Relaxed structures from a DFT study of atomic H adsorbed on Co/Si-terminated CoSi(100) precovered with 17.9 H per nm²

They can include metastable forms and reference structures, such as a clean host or a free molecule. Learned potentials proposed many of the starting structures, and made any amorphous part.

A slab (Co48H22Si48), relaxed in rev-vdW-DF2 with the first 48 atoms held:
118
Lattice="12.4992 0 0 -3.1248 9.3744 0 0 0 22.5" pbc="T T F"
Co 0 2.219 6
Co 6.25 2.219 6
Co 3.125 5.344 6
Co 9.374 5.344 6
Co 0 8.469 6
Co 6.25 8.469 6
Si 0.983 0 6.055
Si 7.232 0 6.055
Si 4.107 3.125 6.055
Si 10.357 3.125 6.055
Si 0.983 6.25 6.055
Si 7.232 6.25 6.055
Si 4.687 0.58 6.874
Si 10.937 0.58 6.874
Co 2.468 1.562 6.929
Co 8.718 1.562 6.929
Si 1.562 3.704 6.874
Si 7.812 3.704 6.874
Co -0.657 4.687 6.929
Co 5.593 4.687 6.929
Si -1.562 6.829 6.874
Si 4.687 6.829 6.874
Co 2.468 7.812 6.929
Co 8.718 7.812 6.929
Co 4.687 2.468 8.21
Co 10.937 2.468 8.21
Co 1.562 5.593 8.21
Co 7.812 5.593 8.21
Co -1.562 8.718 8.21
Co 4.687 8.718 8.21
Si 0.58 1.562 8.264
Si 6.829 1.562 8.264
Si 3.704 4.687 8.264
Si 9.954 4.687 8.264
Si 0.58 7.812 8.264
Si 6.829 7.812 8.264
Co 5.344 0 9.139
Co 11.594 0 9.139
Si 3.125 0.983 9.084
Si 9.374 0.983 9.084
Co 2.219 3.125 9.139
Co 8.469 3.125 9.139
Si 0 4.107 9.084
Si 6.25 4.107 9.084
Co -0.906 6.25 9.139
Co 5.344 6.25 9.139
Si 3.125 7.232 9.084
Si 9.374 7.232 9.084
Co 0.003 2.207 10.424
Co 6.241 2.211 10.434
Co 3.117 5.337 10.425
Co 9.376 5.335 10.421
Co 0.005 8.464 10.417
Co 6.258 8.465 10.422
Si 0.995 0.009 10.481
Si 7.243 0.017 10.471
Si 4.109 3.141 10.472
Si 10.368 3.137 10.477
Si 0.99 6.265 10.48
Si 7.244 6.27 10.468
Si 4.681 0.574 11.288
Si 10.935 0.573 11.279
Si 1.555 3.696 11.283
Si 7.807 3.7 11.269
Si -1.565 6.824 11.269
Si 4.682 6.825 11.272
Co 2.493 1.552 11.364
Co 8.717 1.577 11.375
Co -0.635 4.69 11.364
Co 5.601 4.708 11.357
Co 2.494 7.83 11.358
Co 8.733 7.824 11.376
Co 10.957 2.433 12.605
Co 4.696 2.473 12.627
Co 1.616 5.604 12.649
Co 7.827 5.556 12.59
Co -1.498 8.688 12.623
Co 4.735 8.692 12.6
Si 0.569 1.497 12.749
Si 6.811 1.513 12.731
Si 3.69 4.631 12.712
Si 0.589 7.751 12.711
Si 6.838 7.75 12.736
Si 9.945 4.641 12.753
Si 3.151 0.95 13.542
Si 9.411 0.919 13.518
Co 2.116 3.039 13.48
Si 0.051 4.061 13.515
Si 6.272 4.055 13.509
Co -0.959 6.185 13.483
Si 9.453 7.126 13.511
Si 3.165 7.184 13.514
Co 8.414 3.072 13.576
Co 5.307 6.21 13.571
Co 2.18 9.328 13.57
Co 8.424 9.304 13.578
H 5.092 2.972 14.103
H 11.425 2.966 14.091
H 1.976 6.069 14.12
H 8.258 6.056 14.068
H -1.083 9.203 14.11
H 5.147 9.195 14.086
H 6.264 0.899 14.347
H -0.001 0.868 14.363
H 9.377 4.003 14.355
H 6.269 7.142 14.357
H -0.719 5.14 14.646
H 4.332 0.318 14.708
H 10.581 0.291 14.72
H 2.517 2.024 14.679
H 8.741 1.962 14.683
H 7.444 3.45 14.712
H 1.349 3.557 14.703
H 5.629 5.103 14.68
H 4.327 6.576 14.706
H 2.51 8.223 14.684
H 8.781 8.172 14.669
H -0.955 6.914 14.776

A slab (Co48H22Si48), relaxed in rev-vdW-DF2 with the first 48 atoms held:
118
Lattice="12.4992 0 0 -3.1248 9.3744 0 0 0 22.5" pbc="T T F"
Co 0 2.219 6
Co 6.25 2.219 6
Co 3.125 5.344 6
Co 9.374 5.344 6
Co 0 8.469 6
Co 6.25 8.469 6
Si 0.983 0 6.055
Si 7.232 0 6.055
Si 4.107 3.125 6.055
Si 10.357 3.125 6.055
Si 0.983 6.25 6.055
Si 7.232 6.25 6.055
Si 4.687 0.58 6.874
Si 10.937 0.58 6.874
Co 2.468 1.562 6.929
Co 8.718 1.562 6.929
Si 1.562 3.704 6.874
Si 7.812 3.704 6.874
Co -0.657 4.687 6.929
Co 5.593 4.687 6.929
Si -1.562 6.829 6.874
Si 4.687 6.829 6.874
Co 2.468 7.812 6.929
Co 8.718 7.812 6.929
Co 4.687 2.468 8.21
Co 10.937 2.468 8.21
Co 1.562 5.593 8.21
Co 7.812 5.593 8.21
Co -1.562 8.718 8.21
Co 4.687 8.718 8.21
Si 0.58 1.562 8.264
Si 6.829 1.562 8.264
Si 3.704 4.687 8.264
Si 9.954 4.687 8.264
Si 0.58 7.812 8.264
Si 6.829 7.812 8.264
Co 5.344 0 9.139
Co 11.594 0 9.139
Si 3.125 0.983 9.084
Si 9.374 0.983 9.084
Co 2.219 3.125 9.139
Co 8.469 3.125 9.139
Si 0 4.107 9.084
Si 6.25 4.107 9.084
Co -0.906 6.25 9.139
Co 5.344 6.25 9.139
Si 3.125 7.232 9.084
Si 9.374 7.232 9.084
Co 0.007 2.215 10.415
Co 6.256 2.215 10.415
Co 3.128 5.339 10.426
Co 9.378 5.339 10.425
Co -0.01 8.454 10.433
Co 6.24 8.454 10.433
Si 0.988 0.018 10.472
Si 7.239 0.019 10.471
Si 4.121 3.141 10.478
Si 10.371 3.141 10.477
Si 0.99 6.258 10.474
Si 7.24 6.258 10.473
Si 4.68 0.575 11.268
Si 10.929 0.574 11.268
Si 1.558 3.696 11.279
Si 7.807 3.695 11.279
Si -1.569 6.828 11.285
Si 4.681 6.827 11.286
Co 2.495 1.583 11.357
Co 8.745 1.584 11.356
Co -0.648 4.699 11.378
Co 5.602 4.699 11.377
Co 2.483 7.806 11.36
Co 8.731 7.808 11.359
Co 11.014 2.45 12.621
Co 4.765 2.451 12.621
Co 1.596 5.563 12.608
Co 7.847 5.564 12.607
Co -1.573 8.718 12.626
Co 4.678 8.717 12.627
Si 0.583 1.498 12.709
Si 6.834 1.498 12.708
Si 3.703 4.632 12.737
Si 9.952 4.633 12.736
Si 0.55 7.754 12.742
Si 6.801 7.754 12.742
Si 3.182 0.914 13.498
Si 9.431 0.913 13.499
Si 0.044 4.048 13.526
Si 6.295 4.048 13.525
Si 3.135 7.191 13.533
Si 9.385 7.191 13.533
Co 2.109 9.287 13.476
Co 8.358 9.287 13.477
Co 2.189 3.073 13.569
Co 8.44 3.073 13.569
Co -0.962 6.195 13.579
Co 5.288 6.195 13.579
H 5.159 2.918 14.106
H 11.407 2.917 14.105
H 2.019 6.075 14.1
H 8.268 6.075 14.099
H -1.144 9.226 14.097
H 5.105 9.225 14.098
H 3.15 4.012 14.353
H 9.4 4.011 14.35
H -0.02 7.138 14.365
H 6.23 7.138 14.362
H 4.51 0.458 14.707
H 10.76 0.458 14.707
H 2.527 1.958 14.669
H 8.777 1.958 14.667
H 1.213 3.43 14.711
H 7.466 3.432 14.71
H -0.628 5.081 14.69
H 5.623 5.083 14.688
H -1.937 6.565 14.714
H 4.313 6.564 14.712
H 2.495 8.266 14.67
H 8.744 8.265 14.669

A slab (Co48H22Si48), relaxed in rev-vdW-DF2 with the first 48 atoms held:
118
Lattice="12.4992 0 0 -3.1248 9.3744 0 0 0 22.5" pbc="T T F"
Co 0 2.219 6
Co 6.25 2.219 6
Co 3.125 5.344 6
Co 9.374 5.344 6
Co 0 8.469 6
Co 6.25 8.469 6
Si 0.983 0 6.055
Si 7.232 0 6.055
Si 4.107 3.125 6.055
Si 10.357 3.125 6.055
Si 0.983 6.25 6.055
Si 7.232 6.25 6.055
Si 4.687 0.58 6.874
Si 10.937 0.58 6.874
Co 2.468 1.562 6.929
Co 8.718 1.562 6.929
Si 1.562 3.704 6.874
Si 7.812 3.704 6.874
Co -0.657 4.687 6.929
Co 5.593 4.687 6.929
Si -1.562 6.829 6.874
Si 4.687 6.829 6.874
Co 2.468 7.812 6.929
Co 8.718 7.812 6.929
Co 4.687 2.468 8.21
Co 10.937 2.468 8.21
Co 1.562 5.593 8.21
Co 7.812 5.593 8.21
Co -1.562 8.718 8.21
Co 4.687 8.718 8.21
Si 0.58 1.562 8.264
Si 6.829 1.562 8.264
Si 3.704 4.687 8.264
Si 9.954 4.687 8.264
Si 0.58 7.812 8.264
Si 6.829 7.812 8.264
Co 5.344 0 9.139
Co 11.594 0 9.139
Si 3.125 0.983 9.084
Si 9.374 0.983 9.084
Co 2.219 3.125 9.139
Co 8.469 3.125 9.139
Si 0 4.107 9.084
Si 6.25 4.107 9.084
Co -0.906 6.25 9.139
Co 5.344 6.25 9.139
Si 3.125 7.232 9.084
Si 9.374 7.232 9.084
Co -0.005 2.212 10.435
Co 6.253 2.208 10.413
Co 3.131 5.339 10.425
Co 9.377 5.34 10.416
Co 0.004 8.458 10.422
Co 6.24 8.461 10.438
Si 0.989 0.015 10.475
Si 7.239 0.012 10.469
Si 4.118 3.138 10.481
Si 10.366 3.146 10.467
Si 0.998 6.263 10.47
Si 7.238 6.261 10.481
Si 4.678 0.575 11.27
Si 10.934 0.579 11.283
Co 8.756 1.563 11.346
Si 1.561 3.701 11.275
Si 7.8 3.695 11.272
Si -1.572 6.826 11.274
Si 4.685 6.824 11.291
Co 2.471 1.579 11.374
Co -0.633 4.71 11.358
Co 5.605 4.698 11.376
Co 2.495 7.808 11.362
Co 8.713 7.824 11.376
Co 4.748 2.446 12.623
Co 10.944 2.474 12.626
Co 1.6 5.562 12.606
Co 7.885 5.576 12.625
Co -1.537 8.69 12.602
Co 4.688 8.72 12.633
Si 0.562 1.506 12.736
Si 6.823 1.5 12.704
Si 3.705 4.625 12.741
Si 9.952 4.63 12.698
Si 0.569 7.755 12.732
Si 6.811 7.758 12.741
Si 3.182 0.914 13.509
Si 9.387 0.943 13.527
Co 8.377 3.042 13.474
Si 0.028 4.049 13.511
Si 6.316 4.041 13.516
Si 3.147 7.187 13.538
Si 9.406 7.178 13.521
Co 2.117 9.288 13.48
Co 2.165 3.068 13.58
Co -0.946 6.204 13.567
Co 5.296 6.192 13.579
Co 8.411 9.325 13.581
H 5.164 2.929 14.104
H 11.336 2.971 14.103
H 8.269 6.04 14.107
H 2.031 6.077 14.101
H -1.093 9.204 14.086
H 5.097 9.222 14.115
H 0.001 0.895 14.35
H 3.135 4.006 14.352
H 0.005 7.135 14.357
H 6.255 7.143 14.35
H 10.565 0.328 14.715
H 4.502 0.448 14.709
H 2.512 1.955 14.678
H 8.753 2.014 14.664
H 1.197 3.44 14.719
H 7.602 3.543 14.7
H -0.624 5.096 14.677
H 5.646 5.076 14.683
H -1.925 6.567 14.705
H 4.328 6.558 14.718
H 8.748 8.213 14.691
H 2.49 8.258 14.669

A slab (Co48H22Si48), relaxed in rev-vdW-DF2 with the first 48 atoms held:
118
Lattice="12.4992 0 0 -3.1248 9.3744 0 0 0 22.5" pbc="T T F"
Co 0 2.219 6
Co 6.25 2.219 6
Co 3.125 5.344 6
Co 9.374 5.344 6
Co 0 8.469 6
Co 6.25 8.469 6
Si 0.983 0 6.055
Si 7.232 0 6.055
Si 4.107 3.125 6.055
Si 10.357 3.125 6.055
Si 0.983 6.25 6.055
Si 7.232 6.25 6.055
Si 4.687 0.58 6.874
Si 10.937 0.58 6.874
Co 2.468 1.562 6.929
Co 8.718 1.562 6.929
Si 1.562 3.704 6.874
Si 7.812 3.704 6.874
Co -0.657 4.687 6.929
Co 5.593 4.687 6.929
Si -1.562 6.829 6.874
Si 4.687 6.829 6.874
Co 2.468 7.812 6.929
Co 8.718 7.812 6.929
Co 4.687 2.468 8.21
Co 10.937 2.468 8.21
Co 1.562 5.593 8.21
Co 7.812 5.593 8.21
Co -1.562 8.718 8.21
Co 4.687 8.718 8.21
Si 0.58 1.562 8.264
Si 6.829 1.562 8.264
Si 3.704 4.687 8.264
Si 9.954 4.687 8.264
Si 0.58 7.812 8.264
Si 6.829 7.812 8.264
Co 5.344 0 9.139
Co 11.594 0 9.139
Si 3.125 0.983 9.084
Si 9.374 0.983 9.084
Co 2.219 3.125 9.139
Co 8.469 3.125 9.139
Si 0 4.107 9.084
Si 6.25 4.107 9.084
Co -0.906 6.25 9.139
Co 5.344 6.25 9.139
Si 3.125 7.232 9.084
Si 9.374 7.232 9.084
Co -0.007 2.212 10.424
Co 6.261 2.207 10.424
Co 3.14 5.336 10.42
Co 9.377 5.345 10.419
Co -0.012 8.467 10.436
Co 6.253 8.456 10.426
Si 0.981 0.026 10.481
Si 7.239 0.002 10.465
Si 4.124 3.139 10.477
Si 10.361 3.133 10.479
Si 0.995 6.267 10.467
Si 7.245 6.259 10.486
Si 4.675 0.581 11.271
Si 10.932 0.592 11.274
Si 1.561 3.708 11.263
Si 7.816 3.687 11.279
Co -0.634 4.71 11.34
Si -1.566 6.841 11.283
Si 4.686 6.808 11.273
Co 2.463 1.595 11.373
Co 8.736 1.555 11.362
Co 5.624 4.692 11.382
Co 2.453 7.824 11.375
Co 8.733 7.818 11.383
Co 4.734 2.434 12.605
Co 10.936 2.513 12.648
Co 7.891 5.549 12.638
Co 1.617 5.56 12.594
Co -1.555 8.733 12.637
Co 4.686 8.655 12.584
Si 0.531 1.55 12.742
Si 6.831 1.488 12.731
Si 3.72 4.624 12.733
Si 9.978 4.684 12.672
Si 0.555 7.764 12.738
Si 6.818 7.76 12.754
Si 9.406 0.831 13.5
Si 3.146 0.936 13.51
Co 8.442 2.996 13.531
Si 0.05 4.041 13.469
Si 6.35 4.021 13.533
Si 3.156 7.162 13.52
Co 8.387 9.35 13.491
Co 2.191 3.092 13.588
Co -0.949 6.203 13.575
Co 5.312 6.179 13.574
Si 9.396 7.224 13.556
Co 2.16 9.323 13.576
H 10.084 3.244 13.926
H 5.197 2.952 14.098
H 2.024 6.065 14.088
H 8.297 6.07 14.121
H 5.087 9.137 14.07
H -1.159 9.227 14.111
H 0.033 7.135 14.35
H 6.25 0.884 14.35
H 3.168 4.005 14.366
H 6.267 7.121 14.353
H 8.638 1.86 14.646
H 4.316 0.324 14.713
H 11.518 0.814 14.719
H 2.509 1.984 14.691
H 1.242 3.494 14.724
H -0.629 5.038 14.658
H 5.657 5.068 14.681
H 4.337 6.544 14.712
H -1.926 6.582 14.714
H 2.496 8.212 14.682
H 8.635 8.287 14.671
H 7.763 3.583 14.763

A slab (Co48H22Si48), relaxed in rev-vdW-DF2 with the first 48 atoms held:
118
Lattice="12.4992 0 0 -3.1248 9.3744 0 0 0 22.5" pbc="T T F"
Co 0 2.219 6
Co 6.25 2.219 6
Co 3.125 5.344 6
Co 9.374 5.344 6
Co 0 8.469 6
Co 6.25 8.469 6
Si 0.983 0 6.055
Si 7.232 0 6.055
Si 4.107 3.125 6.055
Si 10.357 3.125 6.055
Si 0.983 6.25 6.055
Si 7.232 6.25 6.055
Si 4.687 0.58 6.874
Si 10.937 0.58 6.874
Co 2.468 1.562 6.929
Co 8.718 1.562 6.929
Si 1.562 3.704 6.874
Si 7.812 3.704 6.874
Co -0.657 4.687 6.929
Co 5.593 4.687 6.929
Si -1.562 6.829 6.874
Si 4.687 6.829 6.874
Co 2.468 7.812 6.929
Co 8.718 7.812 6.929
Co 4.687 2.468 8.21
Co 10.937 2.468 8.21
Co 1.562 5.593 8.21
Co 7.812 5.593 8.21
Co -1.562 8.718 8.21
Co 4.687 8.718 8.21
Si 0.58 1.562 8.264
Si 6.829 1.562 8.264
Si 3.704 4.687 8.264
Si 9.954 4.687 8.264
Si 0.58 7.812 8.264
Si 6.829 7.812 8.264
Co 5.344 0 9.139
Co 11.594 0 9.139
Si 3.125 0.983 9.084
Si 9.374 0.983 9.084
Co 2.219 3.125 9.139
Co 8.469 3.125 9.139
Si 0 4.107 9.084
Si 6.25 4.107 9.084
Co -0.906 6.25 9.139
Co 5.344 6.25 9.139
Si 3.125 7.232 9.084
Si 9.374 7.232 9.084
Co 0.01 2.215 10.422
Co 6.256 2.218 10.426
Co 3.127 5.329 10.424
Co 9.364 5.341 10.438
Co 0.014 8.463 10.425
Co 6.261 8.462 10.406
Si 0.998 0.018 10.474
Si 7.242 0.016 10.47
Si 4.123 3.136 10.48
Si 10.364 3.141 10.473
Si 0.991 6.261 10.47
Si 7.237 6.274 10.477
Si 4.694 0.576 11.278
Si 10.93 0.582 11.266
Si 1.558 3.696 11.272
Si 7.805 3.704 11.293
Si -1.571 6.832 11.271
Si 4.684 6.829 11.258
Co 2.489 1.576 11.377
Co 8.724 1.582 11.352
Co -0.669 4.702 11.377
Co 5.612 4.691 11.374
Co 2.475 7.827 11.373
Co 8.725 7.845 11.372
Co 4.746 2.43 12.62
Co 10.977 2.433 12.599
Co 1.572 5.55 12.592
Co 7.821 5.607 12.634
Co -1.505 8.691 12.603
Co 4.714 8.712 12.573
Si 0.583 1.509 12.727
Si 9.929 4.638 12.739
Si 0.59 7.742 12.736
Si 6.794 7.795 12.732
Si 6.852 1.491 12.76
Si 3.695 4.649 12.751
Si 3.186 0.921 13.524
Si 9.398 0.89 13.473
Si 0.026 4.047 13.52
Si 6.274 4.085 13.541
Co 5.281 6.218 13.484
Si 3.194 7.123 13.503
Si 9.4 7.189 13.509
Co 2.179 3.071 13.573
Co 8.424 3.074 13.585
Co -0.962 6.205 13.58
Co 2.216 9.294 13.588
Co 8.442 9.342 13.582
H 11.398 2.949 14.092
H 5.164 2.955 14.105
H 2.001 6.057 14.072
H 8.22 6.104 14.106
H -1.081 9.206 14.091
H 6.328 0.78 14.4
H 0.031 0.891 14.363
H 3.135 4.01 14.351
H 9.399 4.012 14.357
H 0.01 7.141 14.353
H 4.362 0.299 14.719
H 10.611 0.357 14.715
H 8.755 1.918 14.667
H 2.51 1.966 14.684
H 1.208 3.44 14.712
H 7.444 3.448 14.721
H -0.627 5.099 14.687
H 5.505 5.157 14.658
H -1.933 6.578 14.715
H 5.318 7.055 14.712
H 2.53 8.171 14.678
H 8.764 8.237 14.689
